First-principles data

| Formula | Symmetry | System | Theory | Remark | E<sub>f</sub> [eV/atom] |
|---|---|---|---|---|---|
| ordered W<sub>0.4</sub>Mo<sub>0.6</sub>S<sub>0.8</sub>Se<sub>1.2</sub> | Cm | nanosheet, 1L | r2SCAN+D3(BJ) | - | -0.75 |
| Co2Cu5 | I4/mmm | - | r2SCAN | - | 0.04 |
| InGa2Te3 | Cm | sheet, 1 layer | r2SCAN+rVV10 | - | -0.35 |
| copper(II) tantalate | P-1 | - | PBEsol | - | -2.32 |
| Sn<sub>3</sub>Ti<sub>6</sub>ZrSi | R3m | - | PBEsol | - | -0.54 |
| Sn<sub>5</sub>PbSe<sub>6</sub> | C2/m | - | LDA | doubtful: it includes the strain energy of another functional's geometry | -0.44 |
| Pb7Ge5O16 | Pm | - | PBEsol | - | -1.08 |
| Sr<sub>3</sub>GeO | Imma | - | MACE-MPA-0 (machine-learned potential) | - | -1.48 |
| Au<sub>2</sub>PtMg<sub>3</sub> | P4/mmm | - | PET-MAD-S 1.6 (machine-learned potential) | - | -0.70 |
| Ga<sub>2</sub>Cd<sub>4</sub>AgCuSe<sub>8</sub> | Pm | - | HSE06 | - | -0.67 |
| PdPt<sub>4</sub>Fe<sub>5</sub> | P4/mmm | - | HSE06 | doubtful: it includes the strain energy of another functional's geometry | -0.47 |
| HgTlCl | P4/nmm | - | PBEsol | - | -0.61 |